DFT results

Compound, System, Method, QTAIM charge of the Sn atom with the defect in the +1 charge state [e], QTAIM charge of the Sn atom with the defect in the -1 charge state [e]
ferroelectric strontium bismuth tantalate, Sn atom occupying a Bi lattice site, r²SCAN, 2.50, 1.45